At the ωB97X-D3(BJ) level, the pre-reaction complex of the gas-phase ligand exchange TiHBr3 + AlH3 → TiH2Br2 + AlH2Br (spin multiplicity 1) shows a r(Al–Br) for the bond made in the reaction of 3.95 Å and a Mayer bond order (MBO) of the Al–Br bond created during the reaction of 0.00.
At the ωB97X-D3(BJ) level, an intermediate of the gas-phase ligand exchange Ti(CH3)Br3 + Al(CH3)3 → Ti(CH3)2Br2 + Al(CH3)2Br (singlet, with both the old and the new bonds) shows a r(Al–Br) for the bond made in the reaction of 2.38 Å and a Mayer bond order (MBO) of the Al–Br bond created during the reaction of 0.67.
At the ωB97X-D3(BJ) level, the complex of Ta(CH3)3Br2 with Al(CH3)2Br formed when Ta(CH3)2Br3 and Al(CH3)3 exchange ligands in the gas phase (spin multiplicity 1) shows a r(Al–Br) for the bond made in the reaction of 2.41 Å and a Mayer bond order (MBO) of the Al–Br bond created during the reaction of 0.69.